Simulation summary

| formula | space group | system | functional | calculated Eg^dir [eV] |
|---|---|---|---|---|
| KScTi2O6(001) | C2/c, #15 | 8.8 Å film | r²SCAN+D3(BJ)-ATM | 3.863 |
| Li4ZnN2(11-20) | R-3m, #166 | 9.0 Å film | rSCAN | 1.582 |
| Ba2ZnAsSb | P21/m, #11 | - | r2SCAN | 0.634 |
| GeSi5C2(11-20) | P3m1, #156 | 6.7 Å film | r2SCAN | 0.682 |